* La₄CoZn₂ (P2₁/m): r2SCAN per-atom electron population of the occupied La(5d) states 2.5, occupied La 5d band centre relative to E_F -1.45 eV, per-atom electron population of the occupied La(4f) states 0.2, occupied La 4f band centre relative to E_F -1.22 eV, per-atom electron population of the occupied Co(3d) states 7.9, occupied Co 3d band centre relative to E_F -1.79 eV
* Fr₃Sr₂F₇ (I4/mmm): r2SCAN per-atom electron population of the occupied F(2p) states 5.8, band center ε_2p − E_VBM of occupied F states -0.71 eV
* CeAgPa₂O₈ (F222): r2SCAN per-atom electron population of the occupied Ag(4d) states 9.4, band center ε_4d − E_VBM of occupied Ag states -2.87 eV, per-atom electron population of the occupied Ce(5d) states 1.3, band center ε_5d − E_VBM of occupied Ce states -3.82 eV, per-atom electron population of the occupied Ce(4f) states 0.9, band center ε_4f − E_VBM of occupied Ce states -2.15 eV
* K₃NaVCl₆ (R3̄c): r2SCAN+U+rVV10 per-atom electron population of the occupied K(3p) states 6.0, band center ε_3p − E_VBM of occupied K states -13.29 eV, per-atom electron population of the occupied V(3d) states 3.6, band center ε_3d − E_VBM of occupied V states -0.85 eV, per-atom electron population of the occupied Cl(3p) states 5.7, band center ε_3p − E_VBM of occupied Cl states -3.30 eV
* Mn₂OF₃ (Cmcm): r2SCAN+U per-atom electron population of the occupied Mn(3d) states 5.0, band center ε_3d − E_VBM of occupied Mn states -3.29 eV, per-atom electron population of the occupied O(2p) states 5.1, band center ε_2p − E_VBM of occupied O states -3.43 eV, per-atom electron population of the occupied F(2p) states 5.7, band center ε_2p − E_VBM of occupied F states -5.40 eV
* C₁₂H₁₂N₂O₄S₂ (C2/c): r2SCAN+rVV10 per-atom electron population of the occupied C(2p) states 2.6, band center ε_2p − E_VBM of occupied C states -5.55 eV, per-atom electron population of the occupied H(1s) states 0.6, band center ε_1s − E_VBM of occupied H states -6.07 eV, per-atom electron population of the occupied O(2p) states 4.3, band center ε_2p − E_VBM of occupied O states -4.37 eV
* Y2AuSn3 (Fmmm): r2SCAN per-atom electron population of the occupied Sn(5p) states 3.0, occupied Sn 5p band centre relative to E_F -3.28 eV
* CaLaFeSnO₆ (Pc): r2SCAN+U per-atom electron population of the occupied La(5d) states 1.2, band center ε_5d − E_VBM of occupied La states -2.71 eV, per-atom electron population of the occupied La(4f) states 0.2, band center ε_4f − E_VBM of occupied La states -1.82 eV, per-atom electron population of the occupied Fe(3d) states 5.6, band center ε_3d − E_VBM of occupied Fe states -5.55 eV
* LaNiSn (C2/m): r2SCAN per-atom electron population of the occupied La(5d) states 2.2, occupied La 5d band centre relative to E_F -2.41 eV, per-atom electron population of the occupied La(4f) states 0.2, occupied La 4f band centre relative to E_F -1.69 eV, per-atom electron population of the occupied Ni(3d) states 8.9, occupied Ni 3d band centre relative to E_F -2.01 eV
* La₃RuTl (P6₃/m): r2SCAN per-atom electron population of the occupied Tl(6s) states 1.4, occupied Tl 6s band centre relative to E_F -6.33 eV, per-atom electron population of the occupied Tl(6p) states 2.2, occupied Tl 6p band centre relative to E_F -1.00 eV
* MgRh₂Sb (I4/mmm): r2SCAN per-atom electron population of the occupied Rh(4d) states 8.7, occupied Rh 4d band centre relative to E_F -2.89 eV, per-atom electron population of the occupied Sb(5s) states 1.5, occupied Sb 5s band centre relative to E_F -11.18 eV, per-atom electron population of the occupied Sb(5p) states 3.5, occupied Sb 5p band centre relative to E_F -5.17 eV
* W2Zn9Ga3 (P-3m1): r2SCAN per-atom electron population of the occupied Ga(4p) states 2.5, occupied Ga 4p band centre relative to E_F -4.47 eV
* C₁₄H₆CuN₇ (C222₁): r2SCAN+rVV10 per-atom electron population of the occupied H(1s) states 0.6, band center ε_1s − E_VBM of occupied H states -5.86 eV
* Cu₃TaTeSe₂S (Cm): r2SCAN per-atom electron population of the occupied Te(5p) states 4.4, band center ε_5p − E_VBM of occupied Te states -2.77 eV, per-atom electron population of the occupied Se(4p) states 4.6, band center ε_4p − E_VBM of occupied Se states -3.43 eV, per-atom electron population of the occupied S(3p) states 4.6, band center ε_3p − E_VBM of occupied S states -4.02 eV
* Na₅AgGe₂S₇ (C2/c): r2SCAN per-atom electron population of the occupied Ag(4d) states 9.9, band center ε_4d − E_VBM of occupied Ag states -2.79 eV, per-atom electron population of the occupied Ge(4s) states 1.2, band center ε_4s − E_VBM of occupied Ge states -10.17 eV, per-atom electron population of the occupied Ge(4p) states 2.2, per-atom electron population of the occupied S(3p) states 4.9
* VPd₅P (P4/mmm): r2SCAN per-atom electron population of the occupied V(3d) states 3.6, occupied V 3d band centre relative to E_F -1.80 eV, per-atom electron population of the occupied Pd(4d) states 9.2, occupied Pd 4d band centre relative to E_F -3.54 eV, per-atom electron population of the occupied P(3p) states 3.5, occupied P 3p band centre relative to E_F -5.57 eV